First-principles data

## TaFeGe (P-62m), FM state
r2SCAN+rVV10 results
remark: doubtful: it relaxed to a cell whose proportions differ from the given one's by over 8%
net magnetic moment μ: 0.54 μ_B/atom

## TiBiFe2O6 (R3)
PET-OMat-S (machine-learned potential) results
average volume per atom: 12.2 Å3/atom

## Ba2ZrSnO6 (Fm-3m), at 5 GPa
PBE results
remark: doubtful
low-frequency dielectric constant: 26.9

## PtNi3Ge2Si2 (Pm), [010] axis strained by +1%, remaining dimensions unchanged
LDA results
density of electronic states g(E) within roughly 0.4 eV on either side of the Fermi level: 0.304 states/eV per atom

## R8 germanium (R-3), at 2.5 GPa
PBE results
density of electronic states g(E) within roughly 0.2 eV on either side of the Fermi level: 0.132 states/eV per atom

## Pb4SSe2Te (R3m)
PBE results
formation energy: -0.51 eV/atom

## HfZr2TiN4 (Cmme)
PET-MAD-S 1.6 (machine-learned potential) results
VRH shear modulus G: 135.1 GPa
E_VRH: 336.6 GPa
maximum phonon frequency at Γ (simulation cell): 563.0 1/cm
total-energy difference E − E(ordered I4/mmm): -5.975 meV/atom

## NaBeAs (P63/mmc)
r2SCAN results
bulk modulus B: 48 GPa

## Y2Ni8GaAl (Cmmm)
PBE results
density of electronic states g(E) within roughly 0.4 eV on either side of the Fermi level: 0.658 states/eV per atom

## ordered Ge0.25Si0.75O2 (P3), [0001] axis strained by +1.6%, remaining dimensions unchanged
LDA results
hole conductivity effective mass (directional harmonic mean): 1.803 m₀

## ordered Sn0.75Si0.25O2 (R-3), (0001)-plane biaxial strain: +1%
optB88-vdW results
average volume per atom: 10.8 Å3/atom

## PbWS4 (I41/a)
PET-OMAD-S (machine-learned potential) results
VRH shear modulus G: 12.28 GPa
E_VRH: 33.52 GPa
elastic stiffness constant C11: 63.14 GPa
elastic stiffness constant C12: 35.03 GPa
elastic stiffness constant C13: 32.67 GPa
elastic stiffness constant C33: 48.50 GPa

## InB5As2Sb4 (P3m1)
MS2 results
computed bandgap: 0.00 eV

## ordered Ta0.75Nb0.25N (Cm)
r2SCAN results
average volume per atom: 10.7 Å3/atom

## Ti2AuCu (P4mm)
PBEsol results
average volume per atom: 15.1 Å3/atom

## CdZn5O6 (Cm), +1.6% biaxial strain in the (100) plane
AM05 results
average volume per atom: 12.7 Å3/atom